Within MS-PBEl, NbVB2 (P-1) is found to have a calculated band gap of 0.00 eV.

hexagonal GaRhZr (P6₃/mmc) was studied in WC, where its calculated band gap equals 0.00 eV.